Computed values

crystal  symmetry  theory  work of adhesion to Ag(001) by r2SCAN+rVV10 [J/m²]
CsCu2Sc3Se6  C2/m  r2SCAN+rVV10  0.53